Computed values

[r²SCAN] a-InGaZnO4 at a low density of 4.75 g/cm³, Ga atom (neighbours O at 1.80, 1.83, 1.89 and 1.91 Å; nearest metal Zn at 3.04 Å; 2.96 Å from the defect) at interstitial H (charge 0; as H on metal; nearest metals In at 1.8 Å, Ga at 3.0 Å, Ga at 3.6 Å, Zn at 3.6 Å and Zn at 4.3 Å) (remark: a learned potential made the glass; the structure isn't a minimum in HSE06; this method's Ga and In couplings were 30 to 70% too small in two measured radicals; the isotropic part lacks core polarization; this form is never the stable one in HSE06): isotropic hyperfine coupling a_iso of gallium-69 = -36.5 MHz, principal value of A(⁶⁹Ga) with the smallest magnitude = -34.6 MHz, gallium-69 principal hyperfine parameter A of intermediate magnitude = -37.1 MHz, ⁶⁹Ga hyperfine tensor eigenvalue of greatest magnitude = -37.7 MHz